Simulation summary

- Mo₄Ru (C2/m, No. 12): r²SCAN shear modulus 113 GPa, elastic modulus (E) 299 GPa, ν 0.32, volumetric mass density 10.6 g/cm3, bulk modulus under hydrostatic loading 276 GPa, universal anisotropy factor A_U 0.44
- PSr₃ (R3̄m, No. 166): r²SCAN+rVV10 shear modulus 6.0 GPa, elastic modulus (E) 16.1 GPa, ν 0.34, volumetric mass density 2.66 g/cm3, bulk modulus under hydrostatic loading 16.3 GPa, universal anisotropy factor A_U 9.0
- Nb₃Ta₂Ti₃ (Immm, No. 71): r²SCAN shear modulus 19.4 GPa, elastic modulus (E) 55.4 GPa, ν 0.43, volumetric mass density 9.14 g/cm3, bulk modulus under hydrostatic loading 131 GPa, universal anisotropy factor A_U 1.0
- Al₂Ge₂MgSr (P3̄m1, No. 164): r²SCAN shear modulus 21.6 GPa, elastic modulus (E) 56.8 GPa, ν 0.31, volumetric mass density 3.99 g/cm3, bulk modulus under hydrostatic loading 49.1 GPa, universal anisotropy factor A_U 6.1
- CoCuGa₂ (P4/mmm, No. 123): r²SCAN shear modulus 54.4 GPa, elastic modulus (E) 146 GPa, ν 0.34, volumetric mass density 8.73 g/cm3, bulk modulus under hydrostatic loading 149 GPa, universal anisotropy factor A_U 1.3
- SrPd4As2 (Cmmm): r²SCAN shear modulus 29.4 GPa, elastic modulus (E) 78.9 GPa, ν 0.34, volumetric mass density 8.45 g/cm3, bulk modulus under hydrostatic loading 82.6 GPa, universal anisotropy factor A_U 3.6
- Sc2GaSb (Cmcm): r²SCAN shear modulus 43.8 GPa, elastic modulus (E) 109 GPa, ν 0.24, volumetric mass density 5.12 g/cm3, bulk modulus under hydrostatic loading 71.0 GPa, universal anisotropy factor A_U 0.78
- LiGaW2O8 (P2/c): r²SCAN shear modulus 58.0 GPa, elastic modulus (E) 148 GPa, ν 0.28, volumetric mass density 7.39 g/cm3, bulk modulus under hydrostatic loading 107 GPa, universal anisotropy factor A_U 0.77